First-principles data

Crystal; Symmetry; System; Functional; Remark; Result
Cs₃AsSe₄(010) slab; No. 62; top layer Cs, then Se, from the bulk band edges; HSE06; -; ionization potential 4.24 eV
BaZr₀.₅Si₀.₅(PO₄)₂; No. 12; configurationally random alloy; r²SCAN; -; formation energy -2.94 eV per atom
C7H8CuIN2O; P-1; (001) surface, ending in H over H (out of CH), half a plane of C, C (out of CH), 2 H, C and H, from the bulk band edges; HSE06; -; ionization potential 4.57 eV
Rb₂Ni(SeO₄)₂·6H₂O(100) slab; No. 14; top layer O, then O and RbH₃; r2SCAN+U; -; theoretical surface band gap 4.12 eV
zinc blende GaAs; -; interstitial Cl (Clᵢ) diffusion, +1 charge state; RPA+ on r2SCAN's orbitals; not checked against measurements; three-dimensional diffusion barrier 1.13 eV
stannite Cu₂CdSnS₄; No. 121; Cd-on-Cu antisite (CdCu); r2SCAN with HSE06 band edges; -; "donor level (+1/0) above E_v 1.05 eV; donor level (+1/0) below E_c 0.01 eV"
AgBiP₂Se₆; No. 148; H interstitial (Hᵢ), in the growth environment that most promotes this defect; r2SCAN+rVV10 with HSE06 band edges; -; "charge-state +1 formation energy (E_F at the VB maximum) 0.44 eV; charge-state -1 formation energy (E_F at the VB maximum) 2.22 eV"
post-aragonite BaCO₃; -; Cu interstitial (Cuᵢ); HSE06; further charges may be stable; "double donor level (+2/+1) above E_v 1.09 eV; double donor level (+2/+1) below E_c 5.38 eV; transition level (+1/-1) above E_v 4.56 eV; transition level (+1/-1) below E_c 1.92 eV"
Mg2SiSe4; Pnma; (011) surface, ending in half a plane of MgSe2 over Mg, from the bulk band edges; r²SCAN; -; ionization potential 6.28 eV
orthorhombic Ba₂In₂O₅; -; Ba interstitial (Baᵢ); r2SCAN with HSE06 band edges; further charges may be stable; "double donor level (+2/+1) above E_v 2.11 eV; double donor level (+2/+1) below E_c 0.08 eV; donor level (+1/0) above E_v 2.17 eV; donor level (+1/0) below E_c 0.02 eV"
Sr4CaTe5; I4/mmm; (001) surface, ending in SrTe over SrTe and CaTe; r2SCAN+rVV10; -; surface energy 0.43 J/m2
Sr2TmReO6; Fm-3m; (331) surface, ending in 2 O (out of SrO3) over Tm, SrO (out of SrO3) and Re and, on the other side, ending in 2 O (out of SrO3) over SrO (out of SrO3) and Re; r²SCAN; -; "surface energy averaged over both terminations 1.48 J/m2; directionally averaged mean tensile surface stress f 1.0 N/m"
α-V2O5; Pmmn; Mo on V's site; r2SCAN+rVV10 with HSE06 band edges; further charges may be stable; "ZPL energy for hole capture by the 0 charge state 2.67 eV; reorganization energy for hole capture by the q = 0 defect 0.48 eV; average phonon energy for hole capture in charge state 0 89 meV; HR factor S, lower limit (h⁺ capture, charge state 0) 5.5; classical barrier height E_b for nonradiative h⁺ capture at q = 0 2.48 eV; luminescence peak if a centre of charge 0 captures a hole radiatively 2.19 eV"
ferroelectric LiNbO₃; No. 161; substitutional Ce impurity at the Li site (CeLi); r2SCAN with HSE06 band edges; further charges may be stable; emission FWHM at 300 K for hole capture in charge state +2 0.60 eV
Zr₂SbP(10-11) slab; No. 194; top layer Sb, then Zr and P; r²SCAN; -; work function 4.28 eV
alpha-quartz SiO₂; -; Cu-N pair (Cuᵢ–N_O); r²SCAN; the host may rearrange around N_O–Cu_i(-2); transition level (0/-2) above E_v 5.89 eV
hexagonal Li₃P; No. 194; substitutional C impurity at the P site (CP); r2SCAN with HSE06 band edges; -; "donor level (+1/0) above E_v 0.34 eV; donor level (+1/0) below E_c 0.96 eV; acceptor level (0/-1) above E_v 0.99 eV; acceptor level (0/-1) below E_c 0.31 eV"
Bi₂TiO₅(001) slab; No. 62; top layer Bi, then O and O, from the bulk band edges; HSE06; -; conduction band minimum below the vacuum level 1.69 eV
SrTi(PO₄)₂; No. 15; neutral vacancy on the Ti sublattice (VTi), Ti-rich growth conditions; r²SCAN; -; E_f 16.60 eV
Sc₂Ru₅GaSi₂; No. 127; dilute solid solution of nickel; r²SCAN; it replaces Ru; "ΔH_sol at saturation 0.07 eV; relaxation volume ΔV_rel -2.3 Å³ per solute atom"
RuIn₃; No. 136; neutral vacancy on the In sublattice (VIn), Wyckoff position 4c at (0, 0.5, 0), In-rich limit; r²SCAN; -; formation energy before geometry optimization 2.73 eV
ThNF; No. 166; vacancy on the N sublattice (VN); r2SCAN with HSE06 band edges; -; emission FWHM at 300 K for hole capture in charge state +1 0.46 eV
Lu₂WO₆; No. 19; substitutional N impurity at the O site (NO), site at 0.18 0.64 0.82, multiplicity 4, Wyckoff letter a; r2SCAN with HSE06 band edges; further charges may be stable; "acceptor level (0/-1) above E_v 2.16 eV; acceptor level (0/-1) below E_c 2.81 eV"
alpha-SnS; Pnma; -; r2SCAN+rVV10 with HSE06 band edges; -; "p-type pinning level above the valence band edge -0.39 eV; n-type Fermi-level limit below the conduction band edge -0.01 eV"